{"formula": "monoclinic Ir₂Bi₂SeS", "sg": "P2₁", "xc": "DFT-LDA", "energy of mixing from IrBiSe and IrBiS in the P213 structure [meV/atom]": 10.29}